Calculated properties

HSE06 + one-dimensional multiphonon theory run on ordered Hf0.5Zr0.5O2 (space group No. 7), vacancy–hydrogen complex (V_O–H_i), 2Hf+1Zr-coordinated O site (mean 2.11 Å), net spin polarization 1 μB in the +2 charge state and 0 μB in the +1 charge state, +1 state taken in its metastable configuration (remark: one charge is never the lowest (negative U); the pair isn't bound at some charges; other routes probably dominate; near or past the s-wave limit, so it only shows fast capture; such values missed their lab check badly, and real capture can be far faster) finished: σn (direct multiphonon, 300 K, q = +2) = 8.9e-15 cm², σn (direct multiphonon, 150 K, q = +2) = 8.5e-15 cm², σn (direct multiphonon, 450 K, q = +2) = 1.1e-14 cm², direct multiphonon electron capture coefficient at 300 K for the defect in charge state +2 = 7.7e-08 cm³/s, Ea of the electron capture cross section around 300 K, defect initially in charge state +2 = 0.01 eV
HISS + one-dimensional multiphonon theory with HSE06 coupling run on sapphire (Al2O3), arsenic on the aluminum site (As_Al), total magnetization (μB): 1 for q = +1, 0 for q = 0 (remark: one charge is never the lowest (negative U); such values missed their lab check badly, and real capture can be far faster) finished: hole capture cross-section σp at 300 K via direct multiphonon emission, defect charge q = 0 before capture = 6e-23 cm²
HSE06 + one-dimensional multiphonon theory run on tetragonal SrTiO3 (space group No. 140), mercury on the titanium site (Hg_Ti), spin-polarized, total moment 0 μB at charge state 0 and 1 μB at charge state -1, not the lowest-energy structure but a metastable one at charge state 0 (remark: one charge is never the lowest (negative U); depends on the cell's size; may include a distortion of the host itself; such values missed their lab check badly, and real capture can be far faster) finished: σn (direct multiphonon, 300 K, q = 0) = 1.4e-17 cm², σn (direct multiphonon, 150 K, q = 0) = 6.4e-18 cm², σn (direct multiphonon, 450 K, q = 0) = 3.2e-17 cm², direct multiphonon electron capture coefficient at 300 K for the defect in charge state 0 = 1.6e-10 cm³/s, Ea of the electron capture cross section around 300 K, defect initially in charge state 0 = 0.05 eV
HSE06 + one-dimensional multiphonon theory run on monoclinic ZrO2 (space group No. 14), nitrogen on the oxygen site (N_O), at the O site with 4 Zr neighbors (average distance 2.21 Å), spin moment 1 μB in the 0 charge state and 0 μB in the -1 charge state, with the 0 charge state in a metastable structure (remark: one charge is never the lowest (negative U); the host also self-traps holes; from an extrapolated curve; other routes probably dominate; such values missed their lab check badly, and real capture can be far faster) finished: hole capture cross-section σp at 300 K via direct multiphonon emission, defect charge q = -1 before capture = 9.9e-16 cm², hole capture cross-section σp at 150 K via direct multiphonon emission, defect charge q = -1 before capture = 1.7e-15 cm², hole capture cross-section σp at 450 K via direct multiphonon emission, defect charge q = -1 before capture = 7.5e-16 cm², hole trapping coefficient at 300 K via direct multiphonon emission, trap charge state -1 prior to capture = 6.3e-09 cm³/s, thermal activation energy of σp near 300 K, hole capture by the defect in charge state -1 = -0.02 eV